{"compound": "Hg2Pb3S4Se", "space_group": "I-4m2", "method": "sX-LDA", "calculated band gap [eV]": 1.01}
{"compound": "Cu2CdSnS4", "space_group": "C2", "method": "HSE06+D3(BJ)", "calculated band gap [eV]": 0.00, "experiment": "Cu2CdSnS4 (stannite, I-42m): band gap 1.24 eV (300 K, direct, average or recommended value)"}